Computed values

Ni₂InSn in P6̄m2 by DFT-r2SCAN (remark: doubtful) -> mixing energy relative to NiSn and NiIn in the P63/mmc structure -5.305 meV atom⁻¹